First-principles data

Calculations on Sr$_2$HfNiO$_6$ in P4/mmm, no. 123 (under biaxial strain of -1.5% in the (110) plane) with DFT (LDA) (remark: doubtful: the average over energy may be far from the value at the Fermi level itself, and can even change the other way) yield a density of states within about 0.2 eV of the Fermi level of 0.994 states/eV per atom.